| Compound | Space group | Theory | Mass per unit volume [g/cm3] | Energy relative to competing phases [meV/atom] | E_coh [eV atom⁻¹] | Density of states at the Fermi energy [per eV per atom] |
|---|---|---|---|---|---|---|
| GaCu2Ba3 | C2/m, monoclinic | DFT (r2SCAN) | 4.47 | 10 | 2.97 | 0.67 |